Task: estimate the DFT-r2SCAN result for an O atom (bonded to 1 In, 1 Ga and 2 Zn; to 1 In, 1 Ga and 1 Zn without the defect; 3.91 Å from the defect) at an O vacancy holding one H (charge +1; as H on metal; the missing O was bonded to 1 In and 2 Zn; nearest metals In at 1.9 Å, Zn at 2.2 Å, Zn at 2.3 Å, Zn at 3.3 Å and In at 4.1 Å) in low-density non-crystalline InGaZnO4 (mass density 5.24 g/cm³) (remark: such values missed their lab check; a learned potential made the glass; includes a lasting rearrangement of the glass).
Answer: ¹⁷O quadrupole coupling C_Q (eQV_zz/h) 3.29 MHz and quadrupolar asymmetry parameter ηQ 0.62